First-principles data

Al$_{3}$Zr (zirconium trialuminide) [I4/mmm, #139], free-standing (001) nanofilm (thickness 3.66 nm), D0₂₃, 25 atomic layers, symmetric Al termination, cleaved 2.14 Å above the next Al–Zr plane; DFT (r2SCAN) (remark: not checked against measurements); per-atom excess energy E$_{exc}$ vs. bulk (0 K, extra atoms vs. Al metal): 0.083 eV atom⁻¹; E$_{excess}$/A$_{nominal}$ at 0 K (surplus atoms vs. metallic Al): 1.42 J/m²
Pd$_{2}$Si (dipalladium silicide) [P$\bar{6}$2m, #189], suspended 0.87 nm diameter [2$\bar{1}$$\bar{1}$0]-oriented nanowire, modeled as a periodic Pd$_{18}$Si$_{9}$ cell of 27 atoms; PBEsol on rescaled r2SCAN geometries (remark: not checked against measurements; partly reconstructed from the ideal cut); formation energy per atom relative to the parent bulk crystal at 0 K: 0.757 eV atom⁻¹; energy relative to bulk, normalised to the nominal surface area (T = 0 K): 1.88 J/m²
AuAl$_{2}$ (gold dialuminide) [Fm$\bar{3}$m, #225], suspended 1.17 nm diameter [100]-oriented nanowire, modeled as a periodic Al$_{24}$Au$_{12}$ cell of 36 atoms; PBEsol on rescaled r2SCAN geometries (remark: not checked against measurements; partly reconstructed from the ideal cut); formation energy per atom relative to the parent bulk crystal at 0 K: 0.570 eV atom⁻¹; energy relative to bulk, normalised to the nominal surface area (T = 0 K): 1.49 J/m²
Cu$_{3}$Al [Pmmn, #59], free-standing (001) nanofilm (thickness 1.34 nm), 12-layer slab, symmetric Al/Cu termination with the cut plane 0.77 Å above the nearest Cu layer beneath it, a shorter than b; RPBE on rescaled r2SCAN geometries (remark: not checked against measurements); formation energy per atom relative to the parent bulk crystal at 0 K: 0.127 eV atom⁻¹; energy relative to bulk, normalised to the nominal surface area (T = 0 K): 1.08 J/m²
Ru2Al3 [I4/mmm], free-standing 0.44 nm diameter [110] nanowire, 5 atoms per repeat, as Al3Ru2; DFT (r2SCAN) (remark: not checked against measurements; magnetic here, unlike the bulk, perhaps spuriously); formation energy per atom relative to the parent bulk crystal at 0 K: 1.963 eV atom⁻¹; energy relative to bulk, normalised to the nominal surface area (T = 0 K): 2.59 J/m²
PtSi (platinum monosilicide) [Pnma, #62], free-standing (010) nanofilm (thickness 1.45 nm), 8-layer slab; DFT (r2SCAN) (remark: not checked against measurements); formation energy per atom relative to the parent bulk crystal at 0 K: 0.203 eV atom⁻¹; energy relative to bulk, normalised to the nominal surface area (T = 0 K): 1.55 J/m²
Ru2Si [Pnma], free-standing 0.61 nm diameter [010] nanowire, 9 atoms per repeat, as Ru6Si3; RPBE on rescaled r2SCAN geometries (remark: not checked against measurements); formation energy per atom relative to the parent bulk crystal at 0 K: 1.263 eV atom⁻¹; energy relative to bulk, normalised to the nominal surface area (T = 0 K): 2.32 J/m²
ScAl [Pm-3m], free-standing 1.36 nm diameter [110] nanowire, 36 atoms per repeat, as Al18Sc18; DFT (r2SCAN) (remark: not checked against measurements; magnetic here, unlike the bulk, perhaps spuriously); formation energy per atom relative to the parent bulk crystal at 0 K: 0.566 eV atom⁻¹; energy relative to bulk, normalised to the nominal surface area (T = 0 K): 1.60 J/m²
PtAl$_{2}$ (platinum dialuminide) [Fm$\bar{3}$m, #225], suspended 0.76 nm diameter [110]-oriented nanowire, modeled as a periodic Al$_{7}$Pt$_{4}$ cell of 11 atoms; PBEsol on rescaled r2SCAN geometries (remark: not checked against measurements; run without spin, though it may be magnetic); per-atom excess energy E$_{exc}$ vs. bulk (0 K, extra atoms vs. Pt metal): 0.818 eV atom⁻¹; E$_{excess}$/A$_{nominal}$ at 0 K (surplus atoms vs. metallic Pt): 1.45 J/m²
Ni (nickel) [Fm$\bar{3}$m, #225], free-standing (111) nanofilm (thickness 1.4 nm), 7-layer slab; r2SCAN on rescaled PBEsol geometries (remark: not checked against measurements); formation energy per atom relative to the parent bulk crystal at 0 K: 0.196 eV atom⁻¹; energy relative to bulk, normalised to the nominal surface area (T = 0 K): 2.09 J/m²
TaN (tantalum(III) nitride) [Fm$\bar{3}$m, #225], suspended 0.74 nm diameter [100]-oriented nanowire, modeled as a periodic Ta$_{9}$N$_{9}$ cell of 18 atoms; DFT (r2SCAN) (remark: not checked against measurements); formation energy per atom relative to the parent bulk crystal at 0 K: 0.579 eV atom⁻¹; energy relative to bulk, normalised to the nominal surface area (T = 0 K): 1.62 J/m²
Al3Ir [P63/mmc], free-standing 0.39 nm thick (0001) film, 3 atomic layers, both faces Al-terminated and cut 1.32 Å above the next Al/Ir layer; PBEsol on rescaled r2SCAN geometries (remark: not checked against measurements; run without spin, though it may be magnetic); formation energy per atom relative to the parent bulk crystal at 0 K: 0.884 eV atom⁻¹; energy relative to bulk, normalised to the nominal surface area (T = 0 K): 1.79 J/m²